First-principles data

When substitutional platinum paired with substitutional sulfur (Pt_{Si}–S_{Si}) in Si (charge -2, C1 symmetry) is calculated with r2SCAN, the mean distance from S to 2 Si neighbours (for the defect's S, 64-site cell, one k-point) is 2.110 Å and the net spin moment is 0 μB.
When vanadium on Mo's site beside O on Se's site in free-standing monolayer 2H-MoSe2 is calculated with dielectric-dependent range-separated hybrid r2SCAN (remark: a charge is only barely stable; such values missed their lab check), the transition level above valence band (+1/0) is 0.11 eV, the transition level below conduction band (+1/0) is 2.33 eV and the transition level relative to the vacuum level (+1/0) is -5.88 eV.
When substitutional rhodium on the hafnium site (Rh_{Hf}) in monoclinic HfO2 (P2_1/c, #14) (charge -2, spin 1/2, about C1 symmetry, nucleus: O with 3 Hf at 2.10 to 2.21 Å and 1 Rh at 2.18 Å, 2.18 Å from the atom with the most spin) is calculated with HSE06, the principal ¹⁷O hyperfine value (smallest in size) is -15.6 MHz, the principal ¹⁷O hyperfine value (middle in size) is -15.8 MHz, the principal ¹⁷O hyperfine value (largest in size) is -22.0 MHz and the core-polarization part of the isotropic ¹⁷O hyperfine coupling is 0.79 MHz.
We ran HSE06 on B on Al's site next to Si on Al's site in wurtzite AlN (P63mc) (charge 0, spin 1/2, about C1 symmetry, nucleus: N with 1 B at 1.59 Å and 3 Al at 1.90 to 1.92 Å, 1.59 Å from the atom with the most spin) and found that its net p spin on the atom (in its PAW sphere) is 0.013 electrons.
When an O atom (bonded to 4 Ga; 3.01 Å from the defect) at an O vacancy (charge 0; the missing O was bonded to 3 Ga; nearest metals Ga at 1.6 Å, Ga at 1.7 Å, Ga at 2.1 Å, Zn at 2.8 Å and Ga at 3.0 Å) in a-GaZnO (Ga:Zn = 5:1) is calculated with r2SCAN (remark: not checked against measurements; a learned potential made the glass; with the core hole its sign may differ), the initial-state O 1s binding-energy shift (relative to its element's mean in the defect-free film) is 0.20 eV and the initial-state O 1s binding-energy shift (relative to the same atom without the defect) is -0.13 eV.
We ran harmonic transition-state theory on optB88-vdW//rev-vdW-DF2 on the dissociation of adsorbed AlH(CH3)2 into adsorbed Al(CH3)2 and H on CH3-precovered Al/Rh-terminated RhAl(110) (7.9 CH3/nm²) (1.01 nm² cell) (remark: the same calculation in rev-vdW-DF2 missed its lab check on clean surfaces' barriers; the surface itself rearranges; the layer rearranges into a higher form than its reference, and a lower one may exist; any barrier to entering the layer is left out) and found that its log10 of the reaction probability per collision from the gas (300 °C, if the layer doesn't block it) is -3.9.
When Ir migration by the vacancy mechanism in Ta2C (P-3m1) (on Ta's site, paired with a vacancy of Ta) is calculated with RPBE on r2SCAN geometries (remark: the same calculation in r2SCAN missed its lab check), the activation energy of diffusion at a fixed vacancy concentration is 2.01 eV.
We ran HSE06 on substitutional chlorine on the oxygen site paired with substitutional gallium on the aluminum site (Cl_{O}–Ga_{Al}) in α-Al2O3 (charge 0, spin 1/2, about C1 symmetry, nucleus: O with 3 Al at 1.83 to 1.93 Å and 1 Ga at 1.98 Å, 1.98 Å from the atom with the most spin) (remark: this charge is never the stable one) and found that its isotropic ¹⁷O hyperfine coupling a is -131 MHz, its axial ¹⁷O hyperfine coupling b (A∥ = a + 2b) is -16.5 MHz, its net spin on the atom (in its Voronoi cell) is 0.103 electrons, its net s spin on the atom (in its PAW sphere) is 0.014 electrons and its net p spin on the atom (in its PAW sphere) is 0.076 electrons.
We ran RPBE//r2SCAN+rVV10 on the reaction O-H* + Ti(NMe2)4 → O-Ti(NMe2)3* + HNMe2 (first ligand exchange) on fully Si–OH terminated 4H-SiC(0001) surface (0.98 nm² cell) (remark: not checked against measurements; on the hexagonally stacked one of this polytype's two terraces) and found that its adsorption energy before reaction (negative if bound) is 0.68 eV, its reaction energy (from the separated reactants to the separated products) is 0.44 eV and its reaction energy (from the separated reactants to the adsorbed products, before desorption) is 1.83 eV.
When 1T-ZrS2 monolayer, free-standing, with one top-side S point vacancy and one Zr atom (where it lands from below) is calculated with r2SCAN+rVV10, the Bader charge of Zr is 1.22 e, the Hirshfeld moment of Zr is 0.00 μB, the net spin moment is 0.0 μB, the shortest Zr-S distance is 2.43 Å and the shortest Zr-Zr distance is 3.11 Å.
We ran PBE0-D3(BJ)//ωB97X-D3(BJ) on the reactant-side complex (gas-phase protolysis, MoF5 + N2H4 → Mo(NH2NH)F4 + HF) (doublet) (remark: not checked against measurements) and found that its enthalpy at 298 K relative to the separated reactants is -137.9 kJ/mol.
We ran r2SCAN on wurtzite CdS (P63mc) with Br on 1.39% of the S sites (2.8×10²⁰ cm⁻³) (periodic array of neutral dopants, at the undoped r2SCAN+rVV10 lattice, no spin-orbit coupling) (remark: not checked against measurements) and found that its Fermi level above the conduction band edge (undoped host with as many electrons in jellium) is 0.680 eV.